| crystal | space group | case | functional | remark | result | lab value |
|---|---|---|---|---|---|---|
| AsGe2P2SbZn2 | P1 | - | WC | - | mean atomic volume 22.3 Å³ per atom | - |
| Cd2Ga3InO8 | R-3m | cell parameters taken from Zn2InGa3O8 | DFT (r2SCAN) | - | calculated Eg 2.48 eV | - |
| ordered Sn0.125Si0.875 | R3m | - | DFT-PBEsol | - | mean atomic volume 21.6 Å³ per atom | - |
| Ag2BGaO4 | I-4 | - | DFT-PBEsol | - | mean atomic volume 11.1 Å³ per atom | - |
| LuAgSSe | R-3m | -3% biaxial strain in the (11-20) plane | PET-MAD-S 1.6 (machine-learned potential) | - | strain-induced change in total energy 7.378 meV atom⁻¹; average in-plane stress (tensile positive) -1.718 GPa | - |
| SrSnH6 | Fm-3m | - | MN15-L | doubtful | direction-averaged hole mass mh (harmonic mean) 1.169 m0 | - |
| GeInTe | R-3m | - | r2SCAN0+SOC | - | calculated min. direct gap 0.398 eV | - |
| AsCHfTi | P63mc | - | DFT (r2SCAN) | - | DOS within ~0.2 eV of EF 0.566 states/eV per atom | - |
| H6LuRh | R-3m | - | DFT (LDA) | - | conduction-band effective mass 0.48 m0 | - |
| NbScSn | P4/nmm | - | rev-vdW-DF2 | - | mean atomic volume 21.7 Å³ per atom | - |
| ScIr2Pb | Fm-3m | - | SevenNet-l3i5 (machine-learned potential) | doubtful: the cell is unstable against strain in DFT | stiffness matrix element C11 138.8 GPa; stiffness matrix element C12 167.1 GPa; stiffness matrix element C44 44.46 GPa | - |
| BiMgO3 | R-3 | +1% isotropic strain within the (10-10) plane | DFT (r2SCAN) | without LO-TO splitting | top zone-centre optical mode 570 cm⁻¹ | - |
| NiAs-type baria | P63/mmc | - | DFT (r2SCAN) | - | ΔEf -2.79 eV per atom | BaO (NaCl type, Fm-3m): formation enthalpy = -553.5 kJ/mol (298 K) |
| Au3Zr2 | P4/nmm | - | hybrid DFT (HSE06) | without LO-TO splitting | top zone-centre optical mode 220 cm⁻¹ | - |
| Cd3LiO4Rb | Cm | - | DFT-PBEsol | - | direction-averaged hole mass mh (harmonic mean) 0.734 m0; modulus of rigidity (Hill average) 26.31 GPa; Hill-averaged Young's modulus 70.55 GPa; isotropic Poisson ratio (VRH) 0.341; vL (polycrystal) 4.275 km s⁻¹ | - |
| In2Al3N5 | R-3m | +2% uniaxial strain along [11-20] | DFT (r2SCAN) | without LO-TO splitting | top zone-centre optical mode 740 cm⁻¹ | - |